DFT results

monoclinic Nb₂(PO₄)₃ (C2/c) was studied in DFT-r2SCAN, where its centroid of the Nb-projected phonon DOS equals 254 cm⁻¹, its centroid of the P-projected phonon DOS equals 635 cm⁻¹ and its centroid of the O-projected phonon DOS equals 485 cm⁻¹. Within r²SCAN+rVV10, C14H24Cl12MnN8Nb6 (Fm-3m) is found to have a centroid of the Mn-projected phonon DOS of 166 cm⁻¹, a centroid of the Nb-projected phonon DOS of 223 cm⁻¹, a centroid of the C-projected phonon DOS of 716 cm⁻¹, a centroid of the N-projected phonon DOS of 596 cm⁻¹, a centroid of the H-projected phonon DOS of 1675 cm⁻¹ and a centroid of the Cl-projected phonon DOS of 210 cm⁻¹. Within r²SCAN+rVV10, tetragonal CoCrS₂ (P4̄m2) is found to have a centroid of the Co-projected phonon DOS of 188 cm⁻¹, a centroid of the Cr-projected phonon DOS of 240 cm⁻¹ and a centroid of the S-projected phonon DOS of 263 cm⁻¹. triclinic La(H₂PO₂)₃ (P1̄) was studied in DFT-r2SCAN, where its centroid of the La-projected phonon DOS equals 134 cm⁻¹, its centroid of the H-projected phonon DOS equals 1404 cm⁻¹, its centroid of the P-projected phonon DOS equals 491 cm⁻¹ and its centroid of the O-projected phonon DOS equals 451 cm⁻¹. Within DFT-r2SCAN, tetragonal CaZn₁₁ (I4₁/amd) is found to have a centroid of the Ca-projected phonon DOS of 155 cm⁻¹ and a centroid of the Zn-projected phonon DOS of 139 cm⁻¹. Within r²SCAN+rVV10, beta-ZrNI is found to have a centroid of the Zr-projected phonon DOS of 207 cm⁻¹, a centroid of the N-projected phonon DOS of 505 cm⁻¹ and a centroid of the I-projected phonon DOS of 105 cm⁻¹. NiV2Te2O10 (P-1) was studied in r²SCAN+U, where its centroid of the Ni-projected phonon DOS equals 204 cm⁻¹, its centroid of the V-projected phonon DOS equals 362 cm⁻¹, its centroid of the Te-projected phonon DOS equals 179 cm⁻¹ and its centroid of the O-projected phonon DOS equals 445 cm⁻¹. Within DFT-r2SCAN, ThOs2Si2 (I4/mmm) is found to have a centroid of the Th-projected phonon DOS of 86 cm⁻¹, a centroid of the Os-projected phonon DOS of 143 cm⁻¹ and a centroid of the Si-projected phonon DOS of 358 cm⁻¹.